Calculated properties

SrFeP₂O₇ (P2₁/c, monoclinic) by r²SCAN+U → mean Fe spin magnetic moment including the spin polarization it induces 4 μB
Cs₆ZnFeO₅ (Cm, monoclinic) by r²SCAN+U+rVV10 → mean Fe spin magnetic moment including the spin polarization it induces 4 μB
LiSrNiF₆ (P-31c, trigonal) by r²SCAN+U → mean Ni spin magnetic moment including the spin polarization it induces 3 μB
Sc₂CoNi₃ (R-3m, rhombohedral) by r2SCAN meta-GGA → mean Co spin magnetic moment including the spin polarization it induces 1.26 μB
ZnCo2F6 (P-31m) by r²SCAN+U → mean Co spin magnetic moment including the spin polarization it induces 3 μB
CsSrVF₆ (Imma, orthorhombic) by r²SCAN+U → mean V spin magnetic moment including the spin polarization it induces 2 μB
Sc3Fe4P4 (Immm) by r2SCAN meta-GGA (remark: With all its spins parallel, the crystal lies 28 meV per spin above this order in r2SCAN, which is far more than in the model. So its spins don't follow the model, and none of these values can be relied on) → mean Fe spin magnetic moment including the spin polarization it induces 2.04 μB
NaYCoWO₆ (P2₁, monoclinic) by r²SCAN+U → mean Co spin magnetic moment including the spin polarization it induces 3 μB